According to r2SCAN + T-matrix and Boltzmann transport, substitutional bismuth on the germanium site (Bi_{Ge}) in zinc-blende GeSi (ordered structure, +1 charge state, defect concentration 1×10²⁰ cm⁻³, electron-phonon scattering neglected) (remark: this method missed its lab check on dopants that give free carriers; the real, disordered material conducts heat much less well) has a mode-averaged phonon-defect scattering rate at 0.5 THz with only the interatomic force constants (IFCs) perturbed of 0.0013 ns⁻¹, a mode-averaged phonon-defect scattering rate at 1 THz with only the interatomic force constants (IFCs) perturbed of 0.022 ns⁻¹, a mode-averaged phonon-defect scattering rate at 1.5 THz with only the interatomic force constants (IFCs) perturbed of 0.15 ns⁻¹, a mode-averaged phonon-defect scattering rate at 2 THz with only the interatomic force constants (IFCs) perturbed of 0.83 ns⁻¹, a mode-averaged phonon-defect scattering rate at 3 THz with only the interatomic force constants (IFCs) perturbed of 27 ns⁻¹ and a mode-averaged phonon-defect scattering rate at 4 THz with only the interatomic force constants (IFCs) perturbed of 16 ns⁻¹.

At the HSE06 (partly with r2SCAN force constants) + T-matrix and Boltzmann transport level, substitutional hydrogen on the oxygen site (H_{O}) in zincite (zinc oxide) (charge state +1, free-carrier scattering neglected, defect concentration 1 × 10²⁰ cm⁻³) (remark: the same calculation in r2SCAN missed its lab check on dopants that give free carriers; the defect's scattering is probably a little low; rough, as an atom is too loosely held to be harmonic) shows a mode-averaged phonon-defect scattering rate at 1.5 THz with only the interatomic force constants (IFCs) perturbed of 14 ns⁻¹, a mode-averaged phonon-defect scattering rate at 2 THz with only the interatomic force constants (IFCs) perturbed of 110 ns⁻¹, a mode-averaged phonon-defect scattering rate at 3 THz with only the interatomic force constants (IFCs) perturbed of 34 ns⁻¹ and a mode-averaged phonon-defect scattering rate at 4 THz with only the interatomic force constants (IFCs) perturbed of 54 ns⁻¹.

At the PBEsol (partly with r2SCAN force constants) + T-matrix and Boltzmann transport level, interstitial phosphorus (P_{i}) in 3C-silicon carbide (charge state +5, free-carrier scattering neglected, defect concentration 1 × 10²⁰ cm⁻³) (remark: the same calculation in r2SCAN missed its lab check on dopants that give free carriers; the defect's scattering is probably a little low) shows a mode-averaged phonon-defect scattering rate at 2 THz with only the interatomic force constants (IFCs) perturbed of 0.98 ns⁻¹, a mode-averaged phonon-defect scattering rate at 3 THz with only the interatomic force constants (IFCs) perturbed of 9.1 ns⁻¹, a mode-averaged phonon-defect scattering rate at 4 THz with only the interatomic force constants (IFCs) perturbed of 130 ns⁻¹, a mode-averaged phonon-defect scattering rate at 6 THz with only the interatomic force constants (IFCs) perturbed of 100 ns⁻¹, a mode-averaged phonon-defect scattering rate at 8 THz with only the interatomic force constants (IFCs) perturbed of 190 ns⁻¹ and a mode-averaged phonon-defect scattering rate at 12 THz with only the interatomic force constants (IFCs) perturbed of 260 ns⁻¹.

At the r2SCAN + T-matrix and Boltzmann transport level, substitutional phosphorus on the aluminum site (P_{Al}) in zinc-blende aluminum arsenide in F-43m, #216 (defect conc. 1E20/cm³, charge 0) (remark: this method missed its lab check) shows a mode-averaged phonon-defect scattering rate at 0.5 THz with only the interatomic force constants (IFCs) perturbed of 0.24 ns⁻¹, a mode-averaged phonon-defect scattering rate at 1 THz with only the interatomic force constants (IFCs) perturbed of 5.4 ns⁻¹, a mode-averaged phonon-defect scattering rate at 1.5 THz with only the interatomic force constants (IFCs) perturbed of 66 ns⁻¹, a mode-averaged phonon-defect scattering rate at 2 THz with only the interatomic force constants (IFCs) perturbed of 240 ns⁻¹, a mode-averaged phonon-defect scattering rate at 3 THz with only the interatomic force constants (IFCs) perturbed of 69 ns⁻¹ and a mode-averaged phonon-defect scattering rate at 4 THz with only the interatomic force constants (IFCs) perturbed of 52 ns⁻¹.